Computed values

PBEsol on r²SCAN geometries run on Mo [Im-3m], Cr on Mo's site at the top of the slip by 1/2[11-1] on (112) (remark: not checked against measurements; the guest's magnetic state differs between sites; this method finds another magnetic state) finished: segregation energy at the site closest to the fault plane (negative = bound) = -0.183 eV
DFT-HSE06 run on V_Ga near the interface of HfO2 with the (0001) face of GaN, 6.1 Å into GaN from interface 1, Ga-polarity (0001) face of GaN touching HfO2, 4 bonds to N (remark: one site in one model; the defect moves or rebonds away from this site) finished: net spin magnetic moment in charge state +2 = 1 μB, shortest distance between N atoms on opposite sides of the vacancy, charge state +2 = 1.43 Å, largest atomic Hirshfeld spin population, on N, charge state +2 = 0.59 μB
PBEsol at r²SCAN's lattice run on monoclinic ZrO2 [P21/c], C on O's site next to Mg on Zr's site, charge -2, at a 3-fold site of O, C1 symmetry, local vibrational mode: the only one (remark: its lab check passed, but had no case like this; may lie within the host's longitudinal optical band) finished: ω_harm = 840 cm-1
DD-r²SCAN run on c-In2O3, defect pair of substitutional Ti on the In site and an In vacancy defect (TiIn–VIn), In sites with 6 O ligands, mean bond length 2.18 Å, and 6 O ligands, mean bond length 2.19 Å, net spin moment 1 μB when the charge is +1 and 0 μB when it is 0 (remark: one charge is never the lowest (negative U); the host also self-traps holes; such values missed their lab check) finished: photon energy of vertical emission on hole capture at charge 0, if radiative = 0.82 eV
transition-state theory on PBEsol run on a single Cr adatom at an A step (with a square microfacet) of Pd(111) (remark: the same calculation in r2SCAN+rVV10 missed its lab check on barriers; the prefactor is assumed, and may be tenfold off; only a scale, as the barrier is under 3 kT) finished: rate constant k(400 °C) per path for descent of the step by the exchange mechanism = 1.5e+11 s⁻¹
r²SCAN+rVV10 run on α-cristobalite SiO2(101) with a single-silanol surface concentration of 4.9 × 10¹⁴ cm⁻², reaction O-Sn(NMe2)(OH)2* + H2O → O-Sn(OH)3* + HNMe2 (co-reactant's ligand exchange; following O-H* + Sn(NMe2)4 → O-Sn(NMe2)3* + HNMe2 and then O-Sn(NMe2)3* + H2O → O-Sn(NMe2)2(OH)* + HNMe2 and then O-Sn(NMe2)2(OH)* + H2O → O-Sn(NMe2)(OH)2* + HNMe2; the grafted Sn is bonded to one O of the surface), 1.63 nm² supercell (remark: this method missed its lab check on barriers) finished: intrinsic activation energy (adsorbed state to transition state) = 0.22 eV, ETS relative to the separated reactants = -0.54 eV, reverse energy barrier from the product state before desorption = 0.90 eV, overall Ea (max. rise from any state to a later state, incl. desorption) = 1.36 eV
optB88-vdW//rev-vdW-DF2 run on surface reaction Ir(CH2CHCHCH2)* + O* ⟶ Ir(CH2CHCHCH)* + OH* on the Ir(100) slab (remark: this method puts whole depositions too far uphill) finished: energy change of the surface reaction, each species adsorbed on its own = -0.06 eV
ωB97X-D3(BJ) run on the gas-phase addition OsO4 + HI → OsO3(OH)I finished: S(TS) − S(separated reactants) at 298 K and 1 bar on the singlet spin surface = -126.9 J/(mol K), ZPE contribution to ΔH‡ relative to the separated reactants on the singlet surface = 0.0 kJ mol⁻¹
PBEsol at r²SCAN's lattice run on α-quartz GeO2 [P3121], defect pair of substitutional Si on the Ge site and substitutional Y on the Ge site (SiGe–YGe), C1 geometry, q = -1 (remark: the structure may be metastable in r2SCAN) finished: average Si–O bond length over 3 bonds to the defect Si = 1.632 Å
optB88-vdW//rev-vdW-DF2 run on vtms adsorbed on Al/Cu-terminated η2-CuAl(001) (axes b < c < a), vtms: vinyltrimethylsilane, SiC5H12 (remark: the same calculation in rev-vdW-DF2 missed its lab check on binding energies) finished: harmonic ΔG_ads at 200 °C, 10 Pa = -0.46 eV, harmonic ΔG_ads at 300 °C, 10 Pa = -0.17 eV, harmonic ΔG_ads at 400 °C, 10 Pa = 0.11 eV
DD-r²SCAN run on InGaZnO4 [P2/m], defect pair of substitutional Mg on the Zn site and substitutional N on the O site (MgZn–NO), cation-ordered cell, O site with 2 Ga + 2 Zn neighbours and average bond length 2.03 Å, M = 1 μB at charge 0, M = 0 μB at charge -1 (remark: the pair isn't bound at some charges; from an extrapolated curve; such barriers missed their lab check, and real ones can be far lower) finished: classical hole trapping barrier from configuration-coordinate potential energy curves, defect charge -1 before capture = 0.65 eV
DD-r²SCAN run on β-Si3N4 [P63/m], defect pair of substitutional B on the Si site and a Si-on-N antisite (BSi–SiN), N site type: 3 × Si at mean 1.73 Å, spin polarization 0 μB at q = 0 and 1 μB at q = -1 (remark: the same atoms are lower as another defect; one charge is never the lowest (negative U)) finished: trap level Et − Ev (-1/0) = 4.74 eV, trap depth Ec − Et (-1/0) = 2.21 eV